DFT results

Formula, Method, Length of the breaking C-H bond in the transition state [Å], Magnitude of the TS imaginary frequency with the slab atoms held fixed [cm⁻¹], net Bader charge on the adsorbate in the activated complex [e], Zero-point energy correction to the forward activation energy [eV]
surface reaction cyclo[CH2CH2CHCHCH](ads) → CpH(ads) + H(ads) on Rh(211), rev-vdW-DF2, 1.46, 780, -0.02, -0.13
the reaction Ru(C2H5)Cp(CO)2* → Ru(CH3CH)Cp(CO)2* + H* on Ru(10-11), rev-vdW-DF2, 1.52, 728, -1.06, -0.14
the reaction CHCCHCHCC* → CCCHCHCC* + H* on Mo(110), rev-vdW-DF2, 1.39, 760, -2.53, -0.18